Simulation summary

| Compound | Case | Method | Remark | 0 K thermochemical threshold energy [eV] |
|---|---|---|---|---|
| formation of the loosely bound complex NBr⁻ and a free O atom by DEA to BrNO in the gas phase | - | ωB97M-V//ωB97X-D3(BJ) | not checked against measurements | 4.19 |
| gas-phase dissociative ionization e⁻ + IrCp(CO)2 → IrCp(CO) + CO⁺ + 2 e⁻ | - | r2SCAN-D4//ωB97X-D3(BJ) | not checked against measurements; a ground state's spin is unsure | 16.96 |
| gas-phase dissociative electron attachment e⁻ + Ni(MeCp)(OH) → Ni(OH) + MeCp⁻ | - | r2SCAN-D4//ωB97X-D3(BJ) | not checked against measurements | 2.11 |
| TaClBr⁺ + Cl + 2e⁻ channel in electron ionization of gaseous TaCl$_{2}$Br | - | ωB97M-V//ωB97X-D3(BJ) | not checked against measurements; a ground state's spin is unsure | 12.45 |
| the gas-phase ion-pair formation e⁻ + MoCl2(OMe) → MoCl2⁻ + OCH3⁺ (rearranged) + e⁻ | - | r2SCAN-D4//ωB97X-D3(BJ) | not checked against measurements | 8.88 |
| electron-impact ion-pair formation from gas-phase BiH$_{2}$ giving BiH⁺ and H⁻ | - | r2SCAN-D4//ωB97X-D3(BJ) | not checked against measurements | 9.69 |
| the gas-phase dissociative ionization e⁻ + GeBr2I2 → GeBrI2 + Br⁺ + 2 e⁻ | - | B2GP-PLYP-D3(BJ)//ωB97X-D3(BJ) | not checked against measurements | 14.64 |
| reaction SnCl$_{3}$(NC$_{4}$H$_{8}$)(g) + e⁻ → SnCl$_{2}$(NC$_{4}$H$_{8}$)(g) + Cl⁻(g) | ligand: pyrrolidino | r2SCAN-D4//ωB97X-D3(BJ) | not checked against measurements | -0.59 |
| electron-impact ion-pair formation from gas-phase MoO$_{2}$Cl(NH$_{2}$) producing MoO$_{2}$Cl⁻ and NH$_{2}$⁺ | - | PBE0-D3(BJ)//ωB97X-D3(BJ) | not checked against measurements; a ground state's spin is unsure | 12.51 |
| the gas-phase ion-pair formation e⁻ + AlMe2(CH2tBu) → AlMe(CH2tBu)⁺ + CH3⁻ + e⁻ | - | r2SCAN-D4//ωB97X-D3(BJ) | not checked against measurements | 9.16 |
| gas-phase dissociative electron attachment e⁻ + Co(C2Me2)(CO)(NO) → Co(CO)(NO)⁻ + MeC≡CMe | C2Me2: 2-butyne | PBE0-D3(BJ)//ωB97X-D3(BJ) | not checked against measurements | 0.19 |
| gas-phase dissociative electron attachment e⁻ + BH(NMe3) → BH⁻ + NMe3 | - | ωB97M-V//ωB97X-D3(BJ) | not checked against measurements; a ground state's spin is unsure | 0.92 |
| electron-impact fragmentation of HfF$_{3}$(OH) gas into the positive ion HfF$_{3}$⁺ and the negative ion OH⁻ | - | r2SCAN-D4//ωB97X-D3(BJ) | not checked against measurements | 12.09 |
| the gas-phase ion-pair formation e⁻ + BaF → Ba⁺ + F⁻ + e⁻ | - | PBE0-D3(BJ)//ωB97X-D3(BJ) | not checked against measurements | 7.91 |
| CF$_{3}$⁺ + O + 2e⁻ channel in electron ionization of gaseous CF$_{3}$O | parent molecule: trifluoromethoxy radical | PBE0-D3(BJ)//ωB97X-D3(BJ) | not checked against measurements | 13.25 |
| the gas-phase dissociative electron attachment e⁻ + ZrCp2Cl → ZrCpCl + Cp⁻ | - | PBE0-D3(BJ)//ωB97X-D3(BJ) | not checked against measurements | 2.68 |
| Cl-loss channel forming SiH$_{3}$⁻ in DEA to gaseous SiH$_{3}$Cl | - | B2GP-PLYP-D3(BJ)//ωB97X-D3(BJ) | not checked against measurements | 3.33 |
| gas-phase dissociative electron attachment e⁻ + SiMe2(NMe2)2 → SiMe(NMe2)2⁻ + CH3 | - | CCSD(T)//ωB97X-D3(BJ) | not checked against measurements | 2.93 |
| the gas-phase dissociative ionization e⁻ + BHBr → BH + Br⁺ + 2 e⁻ | - | B2GP-PLYP-D3(BJ)//ωB97X-D3(BJ) | not checked against measurements | 15.38 |
| the gas-phase dissociative electron attachment e⁻ + BF(OH2) → B(OH2) + F⁻ | - | CCSD(T)//ωB97X-D3(BJ) | not checked against measurements; the neutral has a lower form | 4.31 |
| the gas-phase dissociative ionization e⁻ + MoO2Cl → MoOCl + O⁺ + 2 e⁻ | - | ωB97M-V//ωB97X-D3(BJ) | not checked against measurements | 19.83 |
| gas-phase dissociative ionization e⁻ + ZnH(OMe) → Zn(OMe) + H⁺ + 2 e⁻ | - | r2SCAN-D4//ωB97X-D3(BJ) | not checked against measurements | 16.96 |
| gas-phase dissociative ionization e⁻ + TiCpBr3 → TiBr3⁺ + Cp + 2 e⁻ | - | B2GP-PLYP-D3(BJ)//ωB97X-D3(BJ) | not checked against measurements | 11.95 |
| the gas-phase dissociative ionization e⁻ + C2F3Cl → CF2CCl + F⁺ + 2 e⁻ | parent molecule: chlorotrifluoroethylene | CCSD(T)//ωB97X-D3(BJ) | - | 22.36 |